According to GGA-PBEsol, neutral antisite Sn on the Se sublattice (SnSe) (next to 5 Pb and 1 Sn) in SnPb₃Se₄ (P-1, #2) (32-atom simulation cell, with respect to the elemental phases) (remark: doubtful) has a defect formation energy of 2.11 eV.

According to GGA-PBEsol, a neutral vacancy on the Co sublattice (VCo) (site 3 of 4) in Co₆MoTi (Pmm2, #25) (32-atom simulation cell, with respect to the elemental phases) has a defect formation energy of 1.94 eV.

According to r²SCAN, a neutral S vacancy (site 1 of 4) in CdZn3S4 (Cm) (32-atom cell, from the pure elements) has a defect formation energy of 3.49 eV.

According to OFR2, neutral antisite Te on the Cd sublattice (TeCd) (site 1 of 4) in ZnCd₂S₂Te (P3m1, #156) (36-atom simulation cell, with respect to the elemental phases) (remark: doubtful: it includes the strain energy of another functional's geometry) has a defect formation energy of 2.60 eV.

At the MACE-MPA-0 (machine-learned potential) level, a neutral Se vacancy (site 3 of 4) in WMo3Se8 (Imm2) (24-atom cell, from the pure elements) (remark: doubtful: it includes the strain energy of another functional's geometry) shows a defect formation energy of 2.40 eV.

At the GGA-PBEsol level, a neutral C interstitial defect (Cᵢ) in PtIr₃ (I4/mmm, #139) (32-site supercell, μ_Pt at the Pt-rich limit) shows a defect formation energy of 2.11 eV.

At the rMS-RPBEl level, a neutral Cu interstitial in Ba8RhAu2Cu (P2/m) (24-atom cell, from the pure elements) (remark: doubtful: it includes the strain energy of another functional's geometry) shows a defect formation energy of 0.66 eV.

According to PET-OMAD-S (machine-learned potential), a neutral B interstitial defect (Bᵢ) in InZnSr₄ (P4/mmm, #123) (24-atom simulation cell, with respect to the elemental phases) has a defect formation energy of 1.50 eV.

According to r²SCAN, a neutral vacancy on the Ga sublattice (VGa) in Ga₂Mn₂YC (P4/mmm, #123) (24-atom simulation cell, with respect to the elemental phases) has a defect formation energy of 1.52 eV.

According to r²SCAN, a neutral vacancy on the Ta sublattice (VTa) (13-fold site) in Ni₂Ta₃ (I4/mmm, #139) (25-site supercell, μ_Ta at the Ta-rich limit) has a defect formation energy of 3.55 eV.

At the HSE level, a neutral W vacancy in WO3 (P63/mcm) (24-atom cell, O-rich) (remark: doubtful: it includes the strain energy of another functional's geometry) shows a defect formation energy of 4.47 eV.

According to GGA-PBEsol, a neutral vacancy on the Pd sublattice (VPd) (site 2 of 5) in Ag₃Pd₁₂Rh (P4/mmm, #123) (32-atom simulation cell, with respect to the elemental phases) has a defect formation energy of 1.35 eV.

According to PET-MAD-S 1.6 (machine-learned potential), a neutral Pt vacancy in RhPt2B (Pmmn) (32-atom cell, from the pure elements) has a defect formation energy of 1.33 eV.

At the GGA-PBEsol level, a neutral vacancy on the Sn sublattice (VSn) in SnCrO₂ (R-3m, #166) (28-atom simulation cell, with respect to the elemental phases) shows a defect formation energy of 0.17 eV.

At the optB88-vdW level, neutral antisite Pd on the Cu sublattice (PdCu) in CuAu₂Pd₅ (Pbam, #55) (32-atom simulation cell, with respect to the elemental phases) (remark: doubtful: it includes the strain energy of another functional's geometry) shows a defect formation energy of 0.35 eV.

At the optB88-vdW level, neutral antisite Hf on the Zr sublattice (HfZr) in ZrHfSe₂Te₂ (P-3m1, #164) (48-atom simulation cell, with respect to the elemental phases) (remark: doubtful: it includes the strain energy of another functional's geometry) shows a defect formation energy of 0.06 eV.

At the LDA level, a neutral vacancy on the Cd sublattice (VCd) in Cd₃Zr (Pm-3m, #221) (32-site supercell, μ_Cd at the Cd-rich limit) (remark: doubtful: it includes the strain energy of another functional's geometry) shows a defect formation energy of 2.08 eV.

According to optB88-vdW, a neutral vacancy on the Sb sublattice (VSb) in SnAu₂BaSb (I-4m2, #119) (25-atom simulation cell, with respect to the elemental phases) (remark: doubtful: it includes the strain energy of another functional's geometry) has a defect formation energy of 0.57 eV.

At the r2SCAN+rVV10 level, a neutral vacancy on the Te sublattice (VTe) (site 7 of 7) in Mo₄STe₇ (P1, #1) (24-atom simulation cell, with respect to the elemental phases) shows a defect formation energy of 2.82 eV.

According to GGA-PBEsol, a neutral U vacancy in UPS (P4/nmm) (24-atom cell, from the pure elements) has a defect formation energy of 2.84 eV.

According to r²SCAN, a neutral H interstitial defect (Hᵢ) in TaTi₂B₆ (P-31m, #162) (27-atom simulation cell, with respect to the elemental phases) has a defect formation energy of 2.07 eV.

According to r²SCAN, a neutral Ti vacancy (8-fold site) in Ti2Te3 (R-3) (30-atom cell, Te-rich) has a defect formation energy of -0.95 eV.

At the r²SCAN level, a neutral vacancy on the Se sublattice (VSe) (next to 3 In and 1 Sn) in In₄SnMgSe₈ (R3m, #160) (28-atom simulation cell, with respect to the elemental phases) shows a defect formation energy of 1.01 eV.

According to r2SCAN+rVV10, a neutral La vacancy in LaCo2Zn5 (Immm) (32-atom cell, from the pure elements) (remark: doubtful: it includes the strain energy of another functional's geometry) has a defect formation energy of 4.74 eV.